Calculated properties

[DD-PBE0 on HSE06 geometries] GaP (gallium phosphide), substitutional zinc impurity at the gallium site next to a missing phosphorus atom, charge +1, spin 1/2, about C3v symmetry, nucleus: P with 4 Ga at 2.36 Å, 5.79 Å from the atom with the most spin, mean of 6 alike (remark: this charge is never the stable one; the isotropic part lacks core polarization): isotropic ³¹P hyperfine coupling a = 16.8 MHz, axial ³¹P hyperfine coupling b (A∥ = a + 2b) = 1.42 MHz
[r2SCAN on HSE06 geometries] InP (indium phosphide), substitutional silicon impurity at the phosphorus site, charge 0, spin 1/2, about Cs symmetry, nucleus: P with 4 In at 2.55 to 2.57 Å, 4.16 Å from the atom with the most spin (remark: sensitive to the k-mesh; the isotropic part lacks core polarization): isotropic ³¹P hyperfine coupling a = 13.0 MHz, axial ³¹P hyperfine coupling b (A∥ = a + 2b) = 9.96 MHz